{"formula": "GaFeLu2C", "sg": "P4/mmm, no. 123", "xc": "r²SCAN+rVV10", "ΔE_f [eV per atom]": -0.4}